crystal, symmetry, system, theory, remark, surface energy [J/m²]
FeB-type HfSi, Pnma, "(001) surface, 10.4 Å film", WC, doubtful: it includes the strain energy of another functional's geometry, 2.60
tetragonal SrHfO3, I4/mcm, "(100) surface, 8.6 Å film", PBE, doubtful: it includes the strain energy of another functional's geometry, 1.25
PdTe2, P-3m1, "(10-10) surface, 17.5 Å film", PBE, doubtful: it includes the strain energy of another functional's geometry, 0.35
Al1 Ga1 Sb2, "R3m, no. 160", "(11-20) surface, film 4.3 angstroms in thickness", PBE+D3(BJ), doubtful: it includes the strain energy of another functional's geometry, 0.63
B2 nickel monoaluminide, -, "(1 1 0) surface, film 6.1 angstroms in thickness", PBEsol, doubtful: it includes the strain energy of another functional's geometry, 1.85
Si4 Ti1 Zr1, "Amm2, no. 38", "(0 1 0) surface, film 5.4 angstroms in thickness", PBEsol, -, 2.23
bismuth oxide, "R-3c, no. 167", "(0001) surface, film 4.6 angstroms in thickness", PBE+D3(BJ), doubtful: it includes the strain energy of another functional's geometry, 0.65
NiAs-type SnCu, P63/mmc, "(10-10) surface, 10.6 Å film", PBE, doubtful: it includes the strain energy of another functional's geometry, 1.01